Computed values

- Al2GaB3N3P3 [P31m], (10-10) surface, 14.3 Å film: PBE0@PBE EA 2.9 eV
- tetragonal ZrO2, (100) surface plane, film thickness 9.0 Å: r²SCAN EA 1.8 eV [experiment: ZrO2 (phase not stated): electron affinity 2.4 eV]
- Sn4PbSeTe4 [I4mm], (110) surface plane, film thickness 9.6 Å: GGA-PBE EA 3.9 eV
- Bi3SbSeTe5, 2D sheet: PBEsol+D3(BJ) (remark: doubtful) EA 4.5 eV
- CdGeBr6 [R3], 2D sheet, 2 ML: LDA EA 5.5 eV
- 4H-SiC, (10-10) surface plane, 8.0 Å thick hydrogen-passivated film: PBE+D3 EA 2.3 eV
- C [Fd-3m], (110) surface plane, 8.8 Å thick hydrogen-passivated film: rSCAN EA 0.7 eV
- Ga2NP [P3m1], (11-20) surface plane, film thickness 3.5 Å: GGA-PBEsol EA 3.3 eV
- MoSSe [Cm], sheet, 2 layers: PBE+D3(BJ) (remark: doubtful) EA 3.9 eV
- CdMgSTe [R3m], (11-20) surface plane, film thickness 6.5 Å: r²SCAN EA 3.6 eV
- CsCl-type TlI [Pm-3m], (110) surface, 11.9 Å film: HSE06@PBE EA 3.5 eV [experiment: TlI (Cmcm): electron affinity 3 eV]
- V2Sn3O8 [C2], 2D sheet, 3 ML: rev-vdW-DF2 EA 3.7 eV